DFT results

tetragonal Pd4Ag5 in I4/mmm, substitutional magnesium on the silver site (Mg(Ag)) (next to 6 Ag and 6 Pd), sublattice concentration 1/15
functional: r2SCAN meta-GGA
remark: doubtful
near-Fermi-level density of states (DOS, window half-width ≈ 0.4 eV): 0.393 states/eV per atom

rhombohedral Ag3CuCo2Sn2 in R-3m, substitutional zinc on the copper site (Zn(Cu)), sublattice concentration 1/4
functional: HSEsol
near-Fermi-level density of states (DOS, window half-width ≈ 0.4 eV): 0.239 states/eV per atom

FePt3 in P4/mmm, Ni substituting for Pt (site 2 of 2), 1 in 24
functional: HSE06 hybrid DFT
near-Fermi-level density of states (DOS, window half-width ≈ 0.4 eV): 0.402 states/eV per atom
spin polarisation near the Fermi level: -5.02 %
maximum atom-resolved spin moment: 3.925 μ_B

Hf2Ti3Al2C3 in R-3m, Sc substituting for Ti (3-fold site), 1 in 12
functional: r2SCAN+SOC
near-Fermi-level density of states (DOS, window half-width ≈ 0.4 eV): 0.318 states/eV per atom

monoclinic Pt2SnSb3 in Pm
functional: r2SCAN meta-GGA
near-Fermi-level density of states (DOS, window half-width ≈ 0.4 eV): 0.264 states/eV per atom

La2PdZn in P21/m
functional: HISS
near-Fermi-level density of states (DOS, window half-width ≈ 0.4 eV): 0.727 states/eV per atom

tetragonal Hf4NbC2N3 in I4mm
functional: MS-B86bl
near-Fermi-level density of states (DOS, window half-width ≈ 0.4 eV): 0.289 states/eV per atom

orthorhombic Sc6IrAg5 in Immm, substitutional magnesium on the silver site (Mg(Ag)) (site 1 of 3), sublattice concentration 1/10
functional: GGA-PBEsol
near-Fermi-level density of states (DOS, window half-width ≈ 0.4 eV): 0.837 states/eV per atom